First-principles data

Q: What does DFT-PBE give for Rh2ErSi [R-3m]?
A: The shear modulus is 74.7 GPa and the Young's modulus is 194 GPa.

Task: estimate the r²SCAN+rVV10 result for LaVO6Te [P21] (spin polarization neglected).
Answer: shear modulus 23.5 GPa and Young's modulus 62.7 GPa

Task: estimate the DFT-PBE result for Cr2VP [I-4].
Answer: shear modulus 94 GPa and Young's modulus 247 GPa

Q: What does r²SCAN+rVV10 give for TlRbSe [C2/m]?
A: The shear modulus is 7 GPa and the Young's modulus is 19 GPa.

Task: estimate the r²SCAN+rVV10 result for MoBa2O5 [Pnma].
Answer: shear modulus 48 GPa and Young's modulus 124 GPa

Task: estimate the DFT-PBE result for Zn3Sm [R-3m].
Answer: shear modulus 27.5 GPa and Young's modulus 73 GPa

Q: What does r²SCAN+rVV10 give for SrSiAs2 [I-42d]?
A: The shear modulus is 23.1 GPa and the Young's modulus is 60.4 GPa.

Task: estimate the r²SCAN+rVV10 result for ScHgRbF6 [Amm2].
Answer: shear modulus 12 GPa and Young's modulus 32 GPa

Task: estimate the DFT-r2SCAN result for C15 Ni2Y.
Answer: shear modulus 50.6 GPa and Young's modulus 134 GPa

Task: estimate the r²SCAN+rVV10 result for kesterite CZTSe.
Answer: shear modulus 26 GPa and Young's modulus 70 GPa

Q: What does DFT-r2SCAN give for NiPd3S4 [P42/m]?
A: The shear modulus is 37 GPa and the Young's modulus is 101 GPa.

Q: What does DFT-r2SCAN give for BeNbB [P-6m2]?
A: The shear modulus is 221 GPa and the Young's modulus is 504 GPa.

Q: What does DFT-r2SCAN give for HgSrO2 [R-3m]?
A: The shear modulus is 14 GPa and the Young's modulus is 39 GPa.

Task: estimate the DFT-PBE result for Be2PN3 [Cc].
Answer: shear modulus 181 GPa and Young's modulus 425 GPa

Task: estimate the DFT-r2SCAN result for TaTiCrO6 [Cm].
Answer: shear modulus 109 GPa and Young's modulus 279 GPa

Q: What does DFT-r2SCAN give for NiTa2B2 [Immm]?
A: The shear modulus is 202.6 GPa and the Young's modulus is 493 GPa.